{"formula": "CdIn2SiAs4", "sg": "I-42m, no. 121", "xc": "r2SCAN+rVV10", "u_rms of Cd along c at 298 K [angstrom]": 0.131, "root-mean-square displacement of cadmium perpendicular to the c axis at 298 K [angstrom]": 0.124, "u_rms of In along c at 298 K [angstrom]": 0.110, "root-mean-square displacement of indium perpendicular to the c axis at 298 K [angstrom]": 0.110, "u_rms of Si along c at 298 K [angstrom]": 0.090, "root-mean-square displacement of silicon perpendicular to the c axis at 298 K [angstrom]": 0.093}
{"formula": "MgIn2SnO6", "sg": "R3, no. 146", "xc": "DFT (r2SCAN)", "u_rms of O along c at 298 K [angstrom]": 0.077, "root-mean-square displacement of oxygen perpendicular to the c axis at 298 K [angstrom]": 0.071}